Calculated properties

We ran ωB97M-V//r2SCAN+rVV10 with a CCSD(T) cluster correction on the etch step (*O)3Si(OH) + HF(g) + H2O(g) → (*O)3SiF + H2O(g) + H2O(g) (HF replacing OH, with H2O as the proton's relay) on amorphous SiO2 surface with an OH density of 4.1 nm⁻² (initial Si site coordination: 4 O at 1.60/1.63/1.64/1.64 Å, A_cell = 1.45 nm²) (remark: not checked against measurements; one patch of a glass that a learned potential made; one site of one small amorphous model; the surface is metastable, as it has a lower form) and found that its co-adsorption energy of both molecules before reaction (negative if bound) is -1.17 eV, its ΔE_rxn (separated reactants → separated products) is -0.33 eV, its ΔE_rxn (separated reactants → adsorbed products, before desorption) is -1.21 eV and its total desorption energy of both gaseous products is 0.89 eV.